Computed values

CoFeBi2O8 (#65), 1.5 GPa by hybrid DFT (HSE06) → magnetic moment 0.4 μ_B/atom